DFT results

trigonal HgMgTe2 (P3m1) | r2SCAN+rVV10 | B/G ratio 3.23 | longitudinal wave velocity 3.13 km/s | shear-wave speed cs 1.46 km/s | average elastic wave velocity vm 1.65 km/s | θD 151 K | minimum lattice thermal conductivity 0.32 W m-1 K-1
orthorhombic LiS4TiU (Imma) | r2SCAN | main component Vzz of the EFG tensor at Li -0.04 ×10²¹ V/m² | main component Vzz of the EFG tensor at Ti -3.68 ×10²¹ V/m² | asymmetry parameter of the electric field gradient at Ti 0.22 | absolute value of the nuclear quadrupole coupling constant of titanium 22.0 MHz | highest NQR transition frequency for Ti 4.69 MHz
RbCu4F8 (C2/m) | r2SCAN+U | average volume per atom 17.5 Å³ per atom
rhombohedral NZnZr2 (R-3m) | r2SCAN | imaginary part of the interband dielectric function at 0.5 eV 6.9 | imaginary part of the interband dielectric function at 0.75 eV 18 | imaginary part of the interband dielectric function at 1 eV 30 | imaginary part of the interband dielectric function at 1.25 eV 35 | imaginary part of the interband dielectric function at 1.5 eV 27 | imaginary part of the interband dielectric function at 2 eV 24
monoclinic RbCu2(SO4)2(OH)·H2O (Cm) | r2SCAN+U | theoretical smallest valence-to-conduction band separation at the same k-point 2.41 eV
triclinic C14H13NO2 (P-1) | r2SCAN+rVV10 | me* 4.10 m_e
triclinic C16H20CaO12P2 (P-1) | r2SCAN+rVV10 | me* 1.90 m_e
TaVGe (P4/nmm) | r2SCAN | germanium 4p occupation number per atom 3.1 | occupied Ge 4p band center relative to the Fermi level -4.23 eV